| compound | space group | case | functional | remark | result |
|---|---|---|---|---|---|
| gas-phase DEA reaction SnF$_3$ + e⁻ → SnF$_2$⁻ + F | - | - | r2SCAN-D4//ωB97X-D3(BJ) | not checked against measurements | thermochemical threshold at 0 K 1.63 eV |
| amorphous In-Ga-Zn-O (In:Ga:Zn = 1:3:2) | - | O atom (neighbours Ga at 1.80 Å (which has 3 O), Zn at 1.94 Å (4 O), Zn at 2.01 Å (4 O); 1.85 Å from the defect) at an O vacancy (charge +1; the missing O was bonded to 2 Ga and 1 Zn; nearest metals Ga at 1.6 Å, Ga at 1.9 Å, Zn at 2.1 Å, Zn at 3.8 Å and Ga at 3.8 Å) | r²SCAN | a learned potential made the glass; this form is never the stable one in HSE06 | s-channel spin population in the atom's projector augmented-wave sphere 0.006 electrons; atomic p spin population (PAW sphere) 0.066 electrons |
| methyl-terminated amorphous SiO$_2$ with residual OH (2.8 Si-CH$_3$ and 1.4 OH per nm²), a model of SiOCH | - | reaction [C2H3O2]* + Ru(dmbd)(CO)3 → [C2H3O2]Ru(dmbd)(CO)2* + CO (Ru(dmbd)(CO)3 = tricarbonyl(2,3-dimethylbutadiene)ruthenium) at a full inhibitor layer of acetic acid (bound by AcOH + OH* → C2H3O2* + H2O; 0.7 per nm²), 1.45 nm² cell | ωB97M-V//r2SCAN+rVV10 | not checked against measurements; from a constrained structure, not a true saddle; one patch of a glass that a learned potential made; the slab may have a lower form | apparent barrier (transition state vs. separated reactants) 1.17 eV; reaction barrier from the adsorbed state 1.85 eV |
| TiI_ads → Ti_ads + I_ads step on Si-terminated TiSi$_2$(111) with the C54 structure | - | - | rev-vdW-DF2 | this method missed its lab check | transition-state energy relative to the adsorbed reactant 0.85 eV |
| RuH$_2$(PF$_3$)$_3$* → RuH$_2$(PF$_3$)$_2$* + PF$_3$* on Ru/Si-terminated RuSi(110) with the CsCl structure | - | - | harmonic transition-state theory on RPBE//rev-vdW-DF2 | - | log10 of the forward rate constant in s⁻¹ at 200 °C 2.3; log10 of the forward rate constant in s⁻¹ at 300 °C 4.0; log10 of the forward rate constant in s⁻¹ at 400 °C 5.2; lg(k$_{rev}$/s⁻¹) at 300 °C, site-normalised, unit coverages -0.4 |
| wz-AlN with a cation-site Lu concentration of 16.7% | - | (0001) film at -1% biaxial strain, one quasi-random Al40Lu8N48 cell | r2SCAN+rVV10 | - | mean basal-plane Born effective charge of Al (⊥ c) 2.58 e; mean Z*$_{33}$ of Al (3 ∥ c) 2.70 e; mean basal-plane Born effective charge of Lu (⊥ c) 2.86 e; mean Z*$_{33}$ of Lu (3 ∥ c) 3.11 e; mean basal-plane Born effective charge of N (⊥ c) -2.63 e; mean Z*$_{33}$ of N (3 ∥ c) -2.77 e |
| NH$_2$-terminated AlN(0001) with NH$_3$ replacing NH$_2$ on one in four of the top Al atoms | - | reacted acetic acid (split into C2H3O2 (with no bond to the surface) and H (on N)), coverage 1.00 per nm² | r2SCAN on r2SCAN+rVV10 geometries | the slab has an unscreened polarization field; other products may be lower | change in the vacuum energy level from the adsorbate-free to the adsorbate-covered surface 0.85 eV |
| the aqueous cleavage of the Si-N bond of SiF3-NHSiH3 (a cluster model of silicon nitride) by HF with HCl | - | 3 further explicit waters, etchant at 1 mol/L, its parts already together, associative path | PBE0-D3(BJ)/SMD//B3LYP-D4 | this method missed its lab check; in ωB97M-V/SMD it lies below a neighboring minimum, so is no barrier from that side | relative Gibbs energy of TS2 (hydrogen transfer, 25 °C, separated reactants as zero) 14.1 kJ/mol |
| gas-phase reaction Al(acac)I2 → Al(acac)I + I | - | acac: acetylacetonate | PBE0-D3(BJ) | not checked against measurements | enthalpy change for the reaction at 298 K 355.8 kJ/mol; reaction entropy change, ΔS$_r$, at 298 K and 1 bar 143 J/(mol K) |
| Mo(110)-(2×1) with 0.5 ML of O in threefold hollow sites | - | surface Mo atom (bonded to 2 O and 10 Mo, and to Cl of the adsorbate; 1.0 Å below the adsorbate-free surface's top heavy atom) beside reacted AlCl3 (split into AlCl2 (on O) and Cl (on Mo)), coverage 0.89 per nm² | r2SCAN on r2SCAN+rVV10 geometries | other products may be lower | ground-state q$_{Bader}$(Mo) 0.69 e; atoms-in-molecules (AIM) charge on Mo with the core vacancy present and its charge counted 0.24 e |
| wurtzite Al0.83Sc0.17N with In on 16.7% of the cation sites | - | stress-free, one quasi-random Al32Sc8In8N48 cell | r2SCAN+rVV10 | not checked against measurements | lattice parameter a 3.244 Å; unit-cell edge c 5.144 Å |
| single Co atom on free-standing monolayer 1H-WSe$_2$ with a V_WSe6 vacancy complex (one W and its six Se neighbours missing) | - | - | RPBE on r2SCAN+rVV10 geometries | the same calculation in r2SCAN+rVV10 missed its lab check; the empty opening is metastable | E$_b$ at the lowest-energy site, relative to the free atom (positive = bound) 4.50 eV; energy at the most stable site relative to an adatom on the pristine sheet -3.20 eV |
| ion-pair production in the gas phase (e + CrOCl → CrO⁺ + Cl⁻ + e) | - | - | r2SCAN-D4//ωB97X-D3(BJ) | not checked against measurements | thermochemical threshold at 0 K 9.25 eV |
| GaP | F-43m | Zn on Ga's site at the Ga core of the 90° Shockley partial, Burgers vector 1/6⟨112⟩, line along ⟨110⟩, glide plane (111), core structure: glide set, with the double-period reconstruction, one defect per 15.4 Å of line | HSE06 on r2SCAN geometries | the same calculation in r2SCAN missed its lab check in Si; includes the potential of a charged line, which depends on the cell | E$_b$ to the dislocation (q = -1, E$_b$ > 0 attractive) -0.06 eV |
| Ru | P63/mmc | Pt on Ru's site at the top of the slip by 1/3[-12-10] on (10-10) | r²SCAN | - | net atomic charge of Pt from Bader analysis, site nearest the fault plane -0.56 e; shortest interatomic distance from Pt at the site adjacent to the fault plane (closest site) 2.59 Å; Bader charge on Pt in the bulk-like region far from the fault -0.57 e; d$_{NN}$(Pt) far from the fault 2.669 Å; ΔV$_{rel}$ at a site remote from the fault plane 1.6 Å³ |
| SiMe3(NMe2) adsorbed on Si(100)-(2×1), with one OH and one H on each dimer, and every OH on the same side of the row | - | coverage 0.85 per nm², intact | r2SCAN+rVV10 | - | net atoms-in-molecules (Bader) charge on the adsorbate 0.09 e; adsorption-induced vacuum level shift -0.51 eV |
| C | Fd-3m | Ca on C's site, charge -2, no free-carrier scattering, 1e20 defects/cm³ | r2SCAN + T-matrix and Boltzmann transport | this method missed its lab check on dopants that give free carriers | average inverse relaxation time for phonon-defect scattering at 4 THz (force-constant change ΔK only) 11 ns⁻¹; average inverse relaxation time for phonon-defect scattering at 6 THz (force-constant change ΔK only) 1100 ns⁻¹; average inverse relaxation time for phonon-defect scattering at 8 THz (force-constant change ΔK only) 110 ns⁻¹; average inverse relaxation time for phonon-defect scattering at 12 THz (force-constant change ΔK only) 75 ns⁻¹; average inverse relaxation time for phonon-defect scattering at 16 THz (force-constant change ΔK only) 160 ns⁻¹; average inverse relaxation time for phonon-defect scattering at 24 THz (force-constant change ΔK only) 130 ns⁻¹ |
| rhombohedral LaAlO$_3$ | #167 | F$_\text{O}$, in its lowest form at each charge | DD-r2SCAN | rough, as the host's stress is far from linear; not checked against measurements | lowest principal elastic dipole moment at charge +1 and E$_F$ = E$_v$ (positive sign: defect expands the lattice) 0.5 eV; median eigenvalue of P$_{ij}$ for q = +1 and E$_F$ = E$_v$ (positive = lattice expansion) 1.3 eV; most positive principal value of the elastic dipole tensor for charge state +1, Fermi level pinned at the VBM (positive for an expansive defect) 1.3 eV |
| splitting of surface-bound Ta(NH$_3$)I into surface-bound TaI and NH$_3$ on the nitrogen-terminated (10$\bar{1}$1) face of the epsilon phase of TaN | - | - | harmonic transition-state theory on rev-vdW-DF2 | this method missed its lab check on barriers | log10 of the forward rate constant in s⁻¹ at 200 °C 5.0; log10 of the forward rate constant in s⁻¹ at 300 °C 6.3; log10 of the forward rate constant in s⁻¹ at 400 °C 7.1; lg(k$_{rev}$/s⁻¹) at 300 °C, site-normalised, unit coverages 4.4 |
| the second transition state in the aqueous cleavage of the Si-O bond of Si(CH3)3-OSi(OH)3 (a cluster model of a silylated oxide or low-k film) by F⁻ | - | 3 further explicit waters, etchant at 1 mol/L, associative path; at this point: Si-O breaks | B3LYP-D4/C-PCM | - | Si(central)–O(leaving) bond length 2.258 Å; imaginary frequency magnitude 72 1/cm |
| gas-phase dissociation HiPr-fmd → (CH3)2CHNHCHNC(CH3)2 + H | - | parent molecule: N,N'-diisopropylformamidine | B2GP-PLYP-D3(BJ)//ωB97X-D3(BJ) | not checked against measurements | 0 K bond dissociation energy 3.60 eV |
| non-crystalline In-Zn oxide of metal composition In:Zn = 1:1 | - | Zn atom (bonded to 4 O; to 5 O without the defect; 2.03 Å from the defect) at interstitial H (charge -1; as a hydroxyl; nearest metals Zn at 2.0 Å, In at 2.4 Å, In at 2.7 Å, In at 2.7 Å and In at 3.0 Å) | HSE06 on r2SCAN geometries | such values missed their lab check; a learned potential made the glass; metals trap two of the electrons, and in HSE06 such forms are almost never as stable as charge +1 | ⁶⁷Zn NQCC (C_Q) 26.3 MHz |
| the gas-phase dissociative electron attachment e⁻ + CoF2Cl → CoFCl⁻ + F | - | - | CCSD(T)//ωB97X-D3(BJ) | not checked against measurements; spin-contaminated | thermochemical threshold at 0 K 0.84 eV |
| β-Si$_3$N$_4$(0001) functionalized with NH$_2$ at 6.0/nm² and NH at 6.0/nm² | - | band of the umbrella of CH3 bonded to O (3 modes per cell) at the reacting site after the step N-H* + Hf(OMe)4 → N-Hf(OMe)3* + MeOH, 1.5 nm² cell | PBEsol | not checked against measurements; the product may have lower forms | out-of-plane IR intensity per cell 0.8 km/mol |